According to PBEsol ΔSCF on r²SCAN+rVV10 geometries, an F atom (in C5HCuF6O2; bonded to C; one of 6 alike) of the adsorbed product of the step Si-H* + Cu(hfac)2 → Si-Cu(hfac)* + Hhfac on H-terminated Si(100)-(2×1) (one H per dimer atom) (coverage 0.85 per nm²) (remark: its lab check passed, but had no case like this; the product may have lower forms) has a F 1s core ionization energy (relative to the vacuum level of the surface with no adsorbate, calibrated using one experimental peak) of 692.66 eV.
According to HSE06 ΔSCF on r²SCAN+rVV10 geometries, an F atom (bonded to Si, and to Hf of the surface) of intact adsorbed SiF4 on aminated monoclinic HfO2(001), with 3.8 bridging NH2 and 3.8 bridging OH per nm² (coverage 0.95 per nm²) (remark: its lab check passed, but had no case like this; the surface is metastable, as it has a lower form) has a F 1s core ionization energy (relative to the vacuum level of the surface with no adsorbate, calibrated using one experimental peak) of 689.91 eV.
At the PBEsol ΔSCF on r²SCAN+rVV10 geometries level, a surface F atom (bonded to Al, and to Hf of the adsorbate; accepting an H bond from N; level with the adsorbate-free surface's top heavy atom; one of 2 alike) beside intact adsorbed Hf(NMe2)4 on AlN(10-10), with one F on each top Al and one H on each top N (coverage 1.08 per nm²) (remark: its lab check passed, but had no case like this) shows a F 1s core ionization energy (relative to the vacuum level of the surface with no adsorbate, calibrated using one experimental peak) of 691.76 eV.
At the r²SCAN ΔSCF on r²SCAN+rVV10 geometries level, an F atom (bonded to 3 Mg of the surface) of reacted XeF2 (split into Xe (with no bond to the surface) and 2 × F (on Mg)) on bare, unpassivated (100) MgO (coverage 0.71 per nm²) (remark: its lab check passed, but had no case like this; other products may be lower) shows a F 1s core ionization energy (relative to the vacuum level of the surface with no adsorbate, calibrated using one experimental peak) of 689.44 eV.
At the r²SCAN ΔSCF on r²SCAN+rVV10 geometries level, an F atom (in F5W; bonded to W; F-W 1.83 Å; one of 2 alike) of reacted WF6 (split into F5W (on In and O) and F (on In)) on In2O3(111) (bixbyite, clean surface) (coverage 0.56 per nm²) (remark: its lab check passed, but had no case like this; other products may be lower; less sure, as electrons probably drifted into a level that the hole pulls down) shows a F 1s core ionization energy (relative to the vacuum level of the surface with no adsorbate, calibrated using one experimental peak) of 691.57 eV.
At the HSE06 ΔSCF on r²SCAN+rVV10 geometries level, an F atom (bonded to 3 La of the surface; F-surface La 2.36 to 2.98 Å) of reacted XeF2 (split into Xe (on La) and 2 × F (on La)) on bare hexagonal La2O3(0001) (coverage 0.83 per nm²) (remark: its lab check passed, but had no case like this; other products may be lower; a little less sure, as it converged slowly) shows a F 1s core ionization energy (relative to the vacuum level of the surface with no adsorbate, calibrated using one experimental peak) of 688.14 eV.
At the PBEsol ΔSCF on r²SCAN geometries level, an added F atom (bonded to 2 Mo at 2.14 Å with an angle of 81°; 1.7 Å into the amorphous SiO2 from the electrode's outer plane) at interstitial F (1.7 Å into the amorphous SiO2 from the electrode's outer plane) in a stack of a-SiO2 between two Mo(110) contacts (1.8 extra O/nm²) (remark: atoms' shifts narrowly missed their lab check; one small model of the interface; the stack has a lower, rebuilt form; the oxide's binding energies are probably too high) shows a Fermi-level-referenced F 1s binding energy (calibrated with one measured line) of 684.01 eV.
At the r²SCAN ΔSCF on r²SCAN+rVV10 geometries level, an F atom (in C5H2F6O2; bonded to C; one of 6 alike) of reacted hexafluoroacetylacetone (enol) (turned into C5H3F6O3 (with OH from the slab, on Ge)) on OH/H-terminated Ge(100)-(2×1) (one of each per dimer, all OH on the same side of the dimer row) (coverage 0.78 per nm²) (remark: its lab check passed, but had no case like this; other products may be lower) shows a F 1s core ionization energy (relative to the vacuum level of the surface with no adsorbate, calibrated using one experimental peak) of 692.46 eV.